Simulation summary

compound & case & functional & remark & nearest-neighbour Se–Ga distance, charge state 0 [Å] & off-centre displacement of the Se atom at charge 0 [Å] \\
\hline
monoclinic Ga$_2$O$_3$ & Se$_{O}$ center, 4i site, CN = 3 (Ga), mean d = 1.91 Å & DD-RSH-CAM & this charge state isn't settled & 2.28 & 0.54 \\